Task: estimate the DFT (r2SCAN) result for Au substituting for B in hexagonal titanium diboride (TiB2) [P6/mmm, No. 191].
Answer: Bader charge on Au -1.63 e, local magnetic moment on Au 0 Bohr magnetons, relaxation volume 19.1 Å3, shortest Au-B interatomic distance 2.00 Å and shortest Au-Ti interatomic distance 2.52 Å